Simulation summary

MoAu5 in Cmmm by DFT (PBEsol) (remark: not the ground state) => density of states within about 0.2 eV of the Fermi level 0.809 states/eV per atom, spin polarisation near the Fermi level -14.12 %, shear modulus (Hill average) 34.09 GPa, Young's modulus (Hill average) 96.02 GPa, largest spin moment on one atom 1.390 μB, Poisson's ratio (Hill average) 0.408
gallium selenide (GaSe) in F-43m, cubic by M06-SX => density of states within about 0.2 eV of the Fermi level 0.551 states/eV per atom, mean Fermi velocity 6.249 10⁵ m/s
Zr2NiSbP in P6_3/mmc, hexagonal, +3.6% biaxial strain in the (0001) plane, other dimensions held by r2SCAN meta-GGA => density of states within about 0.2 eV of the Fermi level 0.583 states/eV per atom, energy relative to the unstrained cell 42.00 meV/atom, mean in-plane stress, positive in tension 9.452 GPa
In4NAsBi2 in P3m1, on the lattice of In4NAsSb2 by SCAN => density of states within about 0.2 eV of the Fermi level 0.273 states/eV per atom
NdIrSb in I4_1md, tetragonal, at 3 GPa by MS-B86bl => density of states within about 0.2 eV of the Fermi level 0.582 states/eV per atom, spin polarisation near the Fermi level 24.84 %, largest spin moment on one atom 2.792 μB
Co3Si in P63/mmc by r2SCAN meta-GGA => density of states within about 0.2 eV of the Fermi level 0.773 states/eV per atom, spin polarisation near the Fermi level -46.60 %, largest spin moment on one atom 1.386 μB
NaCl-type gallium telluride, +1.5% uniaxial strain along [001] by rSCAN => density of states within about 0.2 eV of the Fermi level 0.400 states/eV per atom, mean Fermi velocity 11.15 10⁵ m/s, energy relative to the unstrained cell 0.850 meV/atom, uniaxial stress, positive in tension 0.974 GPa
Rh3GaGe2 in P6/mmm by r2SCAN meta-GGA => density of states within about 0.2 eV of the Fermi level 0.380 states/eV per atom
DyTi2InGa3 in Fmm2, +3.6% shear strain between [001] and [010] by DFT (PBEsol) => density of states within about 0.2 eV of the Fermi level 1.771 states/eV per atom, spin polarisation near the Fermi level -54.13 %, largest spin moment on one atom 4.711 μB, shear stress 1.376 GPa
Sc2IrAgAl4 in Amm2, orthorhombic, -1% biaxial strain in the (010) plane by r2SCAN meta-GGA => density of states within about 0.2 eV of the Fermi level 0.419 states/eV per atom, energy relative to the unstrained cell 2.199 meV/atom, mean in-plane stress, positive in tension -1.933 GPa
NpPt in Cmcm, +3% biaxial strain in the (001) plane by DFT (PBEsol) => density of states within about 0.2 eV of the Fermi level 3.972 states/eV per atom, mean Fermi velocity 0.980 10⁵ m/s, spin polarisation near the Fermi level 84.89 %, largest spin moment on one atom 3.414 μB, mean in-plane stress, positive in tension 2.506 GPa
Ti2AuNiCu2In2 in P-4m2, tetragonal by optPBE-vdW => density of states within about 0.2 eV of the Fermi level 0.356 states/eV per atom
Sc4SeTe2 in R-3m, rhombohedral, +1% biaxial strain in the (11-20) plane by BEEF-vdW => density of states within about 0.2 eV of the Fermi level 1.052 states/eV per atom
Pt2Cu7 in Immm, orthorhombic by HSE06 hybrid DFT => density of states within about 0.2 eV of the Fermi level 0.315 states/eV per atom
CdMoN2 in P6_3mc, hexagonal, -1.5% uniaxial strain along [0001], other dimensions held by DFT (PBEsol) => density of states within about 0.2 eV of the Fermi level 0.136 states/eV per atom, energy relative to the unstrained cell 4.360 meV/atom, uniaxial stress, positive in tension -6.815 GPa
Au4Ga3Sb3 in P3m1, trigonal by r2SCAN meta-GGA => density of states within about 0.2 eV of the Fermi level 0.358 states/eV per atom, shear modulus (Hill average) 10.25 GPa, Young's modulus (Hill average) 29.59 GPa, elastic constant C11 108.8 GPa, elastic constant C12 74.20 GPa, elastic constant C13 73.33 GPa
Sn5Ge2Pb3 in R3m, rhombohedral by r2SCAN meta-GGA (remark: doubtful) => density of states within about 0.2 eV of the Fermi level 0.217 states/eV per atom
CoFe in Pnma, orthorhombic by HSE06 hybrid DFT => density of states within about 0.2 eV of the Fermi level 0.289 states/eV per atom, spin polarisation near the Fermi level -27.99 %, largest spin moment on one atom 3.239 μB [expt.: CoFe (Pm-3m): ordered moment = 2.8 μB (for Fe, ordered alloy, approximate, neutron diffraction and magnetization)]
Hf3Zr3PtSb2 in P-62m, hexagonal, -1% biaxial strain in the (0001) plane by HSE06 hybrid DFT => density of states within about 0.2 eV of the Fermi level 0.472 states/eV per atom, energy relative to the unstrained cell 3.421 meV/atom, mean in-plane stress, positive in tension -2.613 GPa
Ti6Ge2Si in P-62m, hexagonal by r2SCAN-L => density of states within about 0.2 eV of the Fermi level 0.567 states/eV per atom
Ga4NAs2P in R3m, rhombohedral, at 7.5 GPa by DFT-LDA => density of states within about 0.2 eV of the Fermi level 0.061 states/eV per atom
Cd4ZnSe5 in R-3m, rhombohedral by r2SCAN meta-GGA => density of states within about 0.2 eV of the Fermi level 0.208 states/eV per atom
Ni2CuS6 in C2/m, monoclinic, on the lattice of Ni2CuSe6 by rVV10 => density of states within about 0.2 eV of the Fermi level 0.458 states/eV per atom
Ba2Pd2Ag in C2/c, monoclinic by DFT (PBEsol) => density of states within about 0.2 eV of the Fermi level 0.445 states/eV per atom, shear modulus (Hill average) 18.41 GPa, Young's modulus (Hill average) 49.33 GPa, Poisson's ratio (Hill average) 0.339, longitudinal speed of sound in a polycrystal 3.127 km/s, transverse speed of sound in a polycrystal 1.542 km/s